First-principles data

DFT (r2SCAN) predicts that monoclinic Al2Ga2AsSb3 (Pm) has an a-axis length of 7.390 Å, a cell length b of 4.268 Å and a c-axis length of 7.393 Å.